First-principles data

We ran transition-state theory on optB88-vdW//r2SCAN+rVV10 on the reaction [C2H2N3]* + MoCl5 → Cl* + [C2H2N3]MoCl4* at a full inhibitor layer of 1,2,4-triazole (bound by triazole → C2H2N3* + ½ H2; 5.6 per nm²) on clean TiN(100) surface (1.78 nm² cell, gas at 10 Pa) (remark: not checked against measurements; from a constrained structure, not a true saddle; its electronic state is in doubt; the final products' energy is unknown; with estimated vibrations) and found that its log10 of the net rate per site in s⁻¹, ignoring competing reactions (250 °C) is -37.4, its log10 of the net rate per site in s⁻¹, ignoring competing reactions (400 °C) is -29.6 and its log10 of the net rate per site in s⁻¹, ignoring competing reactions (550 °C) is -24.6. We ran transition-state theory on optB88-vdW//r2SCAN+rVV10 on the reaction N-H* + Ru(tmm)(CO)3 → N-Ru(CO)3(tmm·H)* (Ru(tmm)(CO)3 = tricarbonyl(trimethylenemethane)ruthenium) at a full inhibitor layer of trichloro(propyl)silane (bound by Si(nPr)Cl3 + H* → SiC3H7Cl2* + HCl; 2.6 per nm²), less one molecule per cell, on amorphous Si3N4 surface with 4.3 NH2 nm⁻² and 4.3 NH nm⁻² (1.16 nm² cell, gas at 10 Pa) (remark: not checked against measurements; from a constrained structure, not a true saddle; its edge-sharing tetrahedra may be unusually reactive; one patch of a glass that a learned potential made; the product can fall back, so it assumes a further step that takes 1 s; the slab has a lower form; the true top may be higher; with estimated vibrations) and found that its log10 of the net rate per site in s⁻¹, ignoring competing reactions (150 °C) is -20.8, its log10 of the net rate per site in s⁻¹, ignoring competing reactions (250 °C) is -19.4 and its log10 of the net rate per site in s⁻¹, ignoring competing reactions (350 °C) is -18.5.